| compound | symmetry | method | result |
|---|---|---|---|
| tetragonal Li2TlTaS4 | I-42m | r2SCAN | basal-plane hole effective mass 0.59 m0; c-axis hole effective mass 1.1 m0 |
| monoclinic SrYAuSe3 | P21/m | r2SCAN+rVV10 | hole mass along the b-axis 0.24 m0; mh at 7° to [100] 1.6 m0; mh at 7° to the (001) plane normal 11 m0 |
| monoclinic SrBiF7 | P21/m | r2SCAN | hole mass along the b-axis 3.2 m0; hole effective mass along a direction 2° from [10−1] 6.6 m0; hole effective mass along a direction 21° from [101] 13 m0 |
| monoclinic K2Tl3InBr6 | C2/m | r2SCAN+rVV10 | c-axis hole effective mass 0.38 m0; hole mass along the b-axis 0.40 m0 |
| orthorhombic MgMoPoO6 | P21212 | r2SCAN+rVV10 | c-axis hole effective mass 1.6 m0; hole mass along the b-axis 4.3 m0; hole effective mass along [100] 8.0 m0 |
| C2H5N4Cl | P21 | r2SCAN+rVV10 | hole effective mass along a direction 9° from [10−1] 4.7 m0; hole mass along the b-axis 11 m0; hole effective mass at 24° from the normal to the bc plane 19 m0 |
| triclinic Na4FeAl3O8 | P1 | r2SCAN+U | hole effective mass along a direction 12° from [1−10] 12 m0; hole effective mass along a direction 12° from [110] 14 m0 |
| monoclinic CaMnO2Br | C2/m | r2SCAN+U | hole mass along the b-axis 2.5 m0; m*h (∥ [101]) 5.2 m0 |